Simulation summary

formula, space group, functional, remark, result
ErFe₄B, P6/mmm, r²SCAN, 4f moments left out, "volume dependence of the magnetic moment, ∂ln m/∂ln V 0.78; bulk modulus B 155 GPa"
GeIrS₃, P2₁/m, r²SCAN+rVV10, -, C_abs/V of a small sphere in water (400–700 nm) 10 μm²/μm³; C_abs/V of a small sphere in water (700–1350 nm) 3.8 μm²/μm³
Cs₂LiYAt₆, Fm-3m, r²SCAN+rVV10, -, shortest Li–At bond length 3.01 Å; shortest Y–At bond length 3.09 Å; shortest Cs–At bond length 4.31 Å
BaInF₅, C2/c, r²SCAN, -, B0 57 GPa
Tl₂RuBr₂Cl₄, C2/m, r²SCAN+rVV10, -, hole effective mass at 4° from the a axis 1.7 m0; mh* (∥ b) 2.2 m0; hole effective mass at 4° from the normal to the ab plane 21 m0
YAl₂Sn₂, Cmcm, r²SCAN, -, electric field gradient Vzz at Y 0.95 ×10²¹ V/m²; EFG asymmetry parameter η at the Y site 0.58
La₂Zn₁₅Al₂, R-3m, r²SCAN, -, La 5d PDOS at EF (states/eV/La atom) 0.49; La 4f PDOS at EF (states/eV/La atom) 0.098; Zn 3d PDOS at EF (states/eV/Zn atom) 0.005; Al 3p PDOS at EF (states/eV/Al atom) 0.18
Hf3Zr, P63/mmc, r²SCAN, -, occupation n_5d per Hf atom 3.0; Hf 5d-band center vs. EF (occupied states) -1.73 eV; occupation n_4d per Zr atom 3.1; Zr 4d-band center vs. EF (occupied states) -1.72 eV
KIn5S8, C2/m, r²SCAN shifted to the HSE06 gap, -, refractive index n for 589 nm light polarised at 48° to the c axis 2.65; refractive index for 589 nm light polarised parallel to the b-axis 2.66; refractive index at 589 nm for light polarized at 35° to a 2.72
BaMgSi, P4/nmm, r²SCAN, -, "Drude plasma energy ħΩ_p 1.20 eV; √⟨v_F²⟩ 4.30 ×10⁵ m/s; ρλ 155 ×10⁻¹⁶ Ω m²; ħω_p,min 0.78 eV; max. plasma freq. 1.36 eV; ρ × λ (best axis) 127 ×10⁻¹⁶ Ω m²"
K4SnSe4, Pnma, r²SCAN+rVV10, -, computed band gap 2.1 eV
BaCa₂MgAu₄, R-3m, r²SCAN, -, Ba 5d PDOS at EF (states/eV/Ba atom) 0.99; Ca 3d PDOS at EF (states/eV/Ca atom) 0.54; Au 5d PDOS at EF (states/eV/Au atom) 0.040
LaZnB₅O₁₀, P2₁/c, HSE06, -, computed band gap 7.2 eV
HfAgAuZn, F-43m, r²SCAN, -, imaginary part of the dielectric constant due to interband transitions at 3 eV 11; imaginary part of the dielectric constant due to interband transitions at 5 eV 11
BaCu₉Ge₄, I4/mcm, r²SCAN, -, bare intraband plasma frequency ħω_p 3.27 eV; smallest principal Drude plasma energy ħω_p 3.04 eV; lowest volume plasmon energy Ep 14.85 eV; plasmonic FOM (−Re ε/Im ε) at 633 nm 0.22; solar absorptance αs (opaque) 38 %; daylight transmission at 10 nm thickness 19 %
Pt₂MnAl, P4/mmm, r²SCAN, -, Mn-site μ_spin magnitude (incl. SOC) 3.96 Bohr magnetons